{"compound": "Ta2SnO6", "space_group": "C2/m", "system": "(010) surface, 3.8 Å film", "method": "HSE06 hybrid DFT", "ionisation energy [eV]": 6.31}